DFT results

| Compound | Space group | Case | Theory | Remark | Result | experiment |
|---|---|---|---|---|---|---|
| Ta2AgBr12 | P-1 | - | DFT-r2SCAN | - | density of states within about 0.4 eV of the Fermi energy 0.288 states/eV per atom | - |
| Al2AuPt3Y2 | #156 | on the lattice of Y2Pt3NiAl2 | DFT-r2SCAN | - | average nearest-neighbour interatomic distance 2.652 Å; mean Au-site bond distance (CN = 11) 2.869 Å | - |
| Ca2La2CuAgP4 | Cm | - | HSE12 | - | calculated minimum vertical band gap 1.085 eV; reciprocal of the direction-averaged inverse hole effective mass 0.356 m0 | - |
| ordered GaAs0.5Sb0.5 | #8 | -1.5% uniaxial strain along [100] | r2SCAN+D4 | - | E(ε) − E(0) 2.144 meV atom⁻¹; longitudinal stress in uniaxial tension (+) or compression (−) -1.811 GPa | - |
| K3ClBr2 | #164 | at 2 GPa | DFT-HSE06 | - | calculated electronic band gap 6.02 eV | - |
| ordered SrSn0.25Si0.5Ge0.25O3 | #1 | - | MACE-MPA-0 (machine-learned potential) | - | Debye temperature from elastic constants 355.4 K | - |
| HfNbMn2 | P4/mmm | - | DFT-r2SCAN | - | lattice constant a 3.094 Å; cell parameter along the c axis 6.220 Å; mass density 10.63 g cm⁻³; average nearest-neighbour interatomic distance 2.663 Å | - |
| RbCrSe2 | I-4m2 | - | DFT-HSE06 | without LO-TO splitting | highest optical phonon frequency at Γ 250 1/cm | - |
| AuSrBaAs | #216 | - | DFT-PBEsol | doubtful | ε(0) 39.0 | - |
| BeCd2S2Se | I-4m2 | - | PET-OMAD-S (machine-learned potential) | - | isotropic shear modulus μ (Hill approximation) 18.83 GPa; Hill-averaged Young's modulus 51.55 GPa; C11 98.17 GPa; C12 35.46 GPa; C13 56.80 GPa; C33 98.56 GPa | - |
| VMgBr4 | #10 | - | HSE06+D3(BJ) | - | highest zone-center phonon frequency of the computed cell 295.4 1/cm; largest atomic spin magnetic moment 2.706 Bohr magnetons | - |
| Fr2Na3ICl4 | Cm | - | DFT-r2SCAN | - | ⟨ε∞⟩ 2.546; direction-averaged n(0) 1.595 | - |
| Ca2BaSeO6 | #148 | +2% biaxial strain in the (0001) plane, other dimensions held | DFT-PBEsol | - | minimum optical phonon frequency ω_min at the Γ point (imaginary modes negative) 89.90 1/cm; ⟨ε∞⟩ 3.897; direction-averaged n(0) 1.974; birefringence Δn (ne − no) -0.009 | - |
| Pb4SnSSe4 | R3m | - | BEEF-vdW | - | reciprocal of the direction-averaged inverse hole effective mass 0.149 m0 | - |
| alpha-B | - | at 10 GPa | DFT-r2SCAN | without LO-TO splitting | highest optical phonon frequency at Γ 1248 1/cm | - |
| ceria (CeO2) | - | - | optB86b-vdW+U | - | calculated electronic band gap 2.27 eV | band gap = 3.2 eV (bulk) |